{"compound": "ordered In0.5Al0.5As0.5Sb0.5(100) slab", "space_group": "Pmn21, #31", "system": "film thickness 15.1 Å", "method": "r2SCAN meta-GGA", "EA [eV]": 3.8}
{"compound": "CScSeY(11-20) slab", "space_group": "P63mc, #186", "system": "film thickness 9.0 Å", "method": "HSE06 hybrid DFT", "remark": "doubtful: this k-mesh is coarse for a metal", "EA [eV]": 3.4}
{"compound": "Ba2F6Mg", "system": "(100) slab, thickness t ≈ 8 Å (ordered-cell indices), Cl substitution at the outermost F sites", "method": "DFT (PBEsol)", "EA [eV]": 1.9}
{"compound": "HgAsP", "space_group": "R3m", "system": "(11-20) surface, 10.2 Å film", "method": "DFT-LDA", "EA [eV]": 4.6}
{"compound": "GeSSe", "space_group": "Pmm2, #25", "system": "two-dimensional crystal, 3-layer", "method": "r²SCAN+D3(BJ)", "remark": "doubtful", "EA [eV]": 4.1}
{"compound": "CrF8Mn2Sr(100) slab", "space_group": "Cmmm, #65", "system": "film thickness 3.5 Å", "method": "HSE06 hybrid DFT", "remark": "not the ground state", "EA [eV]": 3.6}
{"compound": "SrBe2N2", "space_group": "I4/mcm", "system": "(100) surface, 11.2 Å film", "method": "DFT (PBEsol)", "EA [eV]": 3.1}
{"compound": "ordered HgSe0.5Te0.5(110) slab", "space_group": "I-42d, #122", "system": "film thickness 9.0 Å", "method": "HSE06 hybrid DFT", "EA [eV]": 4.3}
{"compound": "antifluorite CMg2(110) slab", "system": "film thickness 15.3 Å", "method": "SCAN", "EA [eV]": 3.3}
{"compound": "vacancy-ordered double perovskite Cl6Cs2Te(111) slab", "system": "film thickness 6.0 Å", "method": "r2SCAN meta-GGA", "EA [eV]": 3.1}
{"compound": "MgCd2ZnSe4", "space_group": "P3m1", "system": "(11-20) surface, 4.2 Å film", "method": "r²SCAN+D3(BJ)", "EA [eV]": 3.4}
{"compound": "CSi7(100) slab", "space_group": "I-42m, #121", "system": "film thickness 12.9 Å", "method": "r2SCAN meta-GGA", "EA [eV]": 4.7}
{"compound": "BaSiTe3", "space_group": "P-1", "system": "(100) surface, 16.9 Å film", "method": "r2SCAN meta-GGA", "EA [eV]": 3.4}
{"compound": "F6K2NaSc", "system": "(100) slab, about 12 Å thick, with bromine in place of the outermost fluorine", "method": "DFT-LDA", "EA [eV]": 4.0}
{"compound": "ordered Mg0.5Hg0.5S(100) slab", "space_group": "Pna21, #33", "system": "film thickness 3.5 Å", "method": "vdW-DF2", "EA [eV]": 3.6}
{"compound": "BiIn2P(110) slab", "space_group": "I-42d, #122", "system": "film thickness 8.9 Å", "method": "r²SCAN+SOC", "EA [eV]": 3.9}
{"compound": "GeMgN2(110) slab", "space_group": "I-42d, #122", "system": "film thickness 5.0 Å", "method": "DFT (PBEsol)", "EA [eV]": 3.7}
{"compound": "Al2As2InN(11-20) slab", "space_group": "P3m1, #156", "system": "film thickness 5.8 Å", "method": "N12-SX", "EA [eV]": 4.1}
{"compound": "AuCoS2(11-20) slab", "space_group": "P63/mmc, #194", "system": "film thickness 8.3 Å", "method": "r²SCAN+rVV10", "EA [eV]": 5.5}
{"compound": "PbCdSnTe3", "space_group": "Imm2", "system": "(100) surface, 8.8 Å film", "method": "r2SCAN meta-GGA", "EA [eV]": 4.3}
{"compound": "O3SiZn(010) slab", "space_group": "Pnc2, #30", "system": "film thickness 10.8 Å", "method": "HISS", "EA [eV]": 2.8}
{"compound": "AlAs4BGa2(010) slab", "space_group": "Cm, #8", "system": "film thickness 5.7 Å", "method": "r²SCAN+rVV10", "EA [eV]": 5.1}
{"compound": "CdSb2Sn", "system": "(110) slab, roughly 14 angstroms thick", "method": "r2SCAN meta-GGA", "EA [eV]": 4.4}
{"compound": "As2BGa2Sb(100) slab", "space_group": "Imm2, #44", "system": "film thickness 3.9 Å", "method": "HSEsol+SOC", "EA [eV]": 3.6}